Simulation summary

Calculations on Pb at the Al position (Pb_{Al}) in monoclinic yttrium aluminum nitride (YAl3N4) (space group Cm, monoclinic) (an ordered alloy, on the 2a site with 4 N neighbours at a mean 1.96 Å) with HSE06 (remark: spin-orbit coupling matters here, and is left out; a charge may not be stable; the host's gap may be too narrow; this method missed its lab check) yield a (1-/2-) CTL above the VBM of 3.64 eV, a (1-/2-) CTL below the CBM of 0.09 eV, a (2-/3-) CTL above the VBM of 3.65 eV and a (2-/3-) CTL below the CBM of 0.08 eV.
Calculations on Bi on Ga's site in free-standing monolayer GaSe with dielectric-dependent range-separated hybrid r²SCAN (remark: a charge is only barely stable; such values missed their lab check) yield a (1-/2-) CTL above the VBM of 3.64 eV, a (1-/2-) CTL below the CBM of 0.10 eV and a (-1/-2) charge transition level relative to the vacuum level of -3.16 eV.
With DD-r²SCAN, we obtain for a Hf vacancy defect (Vac_{Hf}) in hafnium zirconium oxide (HfZrO4) (space group Pc, monoclinic) (net spin 0 μB at charge 0 and 1 μB at charge -1) (remark: the same atoms are lower as another defect) a (0/1-) CTL above the VBM of 1.76 eV and a (0/1-) CTL below the CBM of 4.58 eV.
With HISS, we obtain for a defect pair of a C vacancy defect and vanadium at the Si position in 4H-SiC (on the hexagonal site of C and the quasi-cubic site of Si, net spin 1 μB at charge +2 and 2 μB at charge +1, in a metastable form at charge +1) (remark: this method missed its lab check) a (2+/1+) CTL above the VBM of 0.44 eV and a (2+/1+) CTL below the CBM of 3.24 eV.